| Formula | Symmetry | Case | Method | Density of electronic states g(E) within roughly 0.2 eV on either side of the Fermi level [states/eV per atom] |
|---|---|---|---|---|
| Be | No. 194 | biaxial ε$_{∥}$ = +1.6%, (0001) plane | WC | 0.064 |